Calculations on W2NbTaTe8 (P-6m2) with vdW-DF-C09 yield an enthalpy of formation of -0.18 eV per atom.
With rSCAN, we obtain for V2Ti2Si3Ge (Pmm2) (remark: doubtful: it includes the strain energy of another functional's geometry) an enthalpy of formation of -0.36 eV per atom.
Calculations on cubic germanium(II) sulfide (Fm-3m) with DFT-PBEsol (remark: doubtful: it includes the strain energy of another functional's geometry) yield an enthalpy of formation of -0.29 eV per atom. In the lab, GeS (Pnma) shows a formation enthalpy of -69 kJ/mol, or -0.358 eV/atom (298 K).
With MACE-MPA-0 (machine-learned potential), we obtain for Fe2HfC (Fm-3m) an enthalpy of formation of 0.81 eV per atom.
With PET-OMat-S (machine-learned potential), we obtain for IrCo2Ag (P4/mmm) an enthalpy of formation of 0.37 eV per atom.
Calculations on WTeSO9 (P3m1) with DFT-PBEsol (remark: doubtful: it includes the strain energy of another functional's geometry) yield an enthalpy of formation of -0.85 eV per atom.
With DFT-PBEsol, we obtain for Zr2SnPb3O9 (Cmmm) an enthalpy of formation of -2.19 eV per atom.
With PBE+D3(BJ), we obtain for Nb2SSe2Te (P3m1) an enthalpy of formation of -0.81 eV per atom.
Calculations on Lu2Fe3Si5 (Ibam) with PET-OMat-S (machine-learned potential) yield an enthalpy of formation of -0.68 eV per atom.
Calculations on BiLaSr2O6 (P4/mmm) with DFT-PBE yield an enthalpy of formation of -2.13 eV per atom.
Calculations on SnAu2Ag (F-43m) with DFT-PBE yield an enthalpy of formation of -0.03 eV per atom.
Calculations on GaAu2Sb (Pmn2_1) with DFT-PBEsol yield an enthalpy of formation of -0.10 eV per atom.
Calculations on InB5N4P2 (P3m1) with PBE+D3(BJ) yield an enthalpy of formation of 0.08 eV per atom.
Calculations on Nb2SnNiO8 (C2/m) with DFT-PBE yield an enthalpy of formation of -2.01 eV per atom.
With PET-OMat-S (machine-learned potential), we obtain for InCuPdCo (F-43m) an enthalpy of formation of 0.01 eV per atom.
Calculations on SnGe (P63mc) with DFT-PBEsol yield an enthalpy of formation of 0.04 eV per atom.
With PET-MAD-S 1.6 (machine-learned potential), we obtain for Al3Hf2C4 (P6_3/mmc) an enthalpy of formation of -0.66 eV per atom.
With optB88-vdW, we obtain for 1T-HfSe2 (P-3m1) an enthalpy of formation of -1.38 eV per atom.
Calculations on barium aluminum niobate (P4/mmm) with DFT (r2SCAN) (remark: doubtful: it includes the strain energy of another functional's geometry) yield an enthalpy of formation of -3.12 eV per atom.
With DFT (LDA), we obtain for SbBN2 (P-3m1) an enthalpy of formation of 0.33 eV per atom.
Calculations on Hg2RbAsSe (I-4m2) with DFT (LDA) yield an enthalpy of formation of -0.29 eV per atom.
Calculations on VTi2NbSi4 (Pmmm) with DFT-PBE yield an enthalpy of formation of -0.43 eV per atom.
With MACE-MPA-0 (machine-learned potential), we obtain for SnTiN2 (R-3m) an enthalpy of formation of -0.43 eV per atom.
With PBE+U, we obtain for RuMn3Na2O8 (P6_3mc) an enthalpy of formation of -1.77 eV per atom.